First-principles data

## InRhTiMg [F-43m, no. 216], cell parameters taken from MgTiRhAl
DFT (PBEsol) results
computed VBM–CBM gap: 0.7 eV

## SnMgO$_{3}$ [Cmcm, no. 63]
r²SCAN+D3(BJ) results
computed VBM–CBM gap: 2.9 eV
experimental value: SnMgO3 (phase not stated): optical gap 3.38 eV (film, direct allowed, spray-deposited from 1:1 Mg:Sn solution, annealed at 500 C, Tauc plot)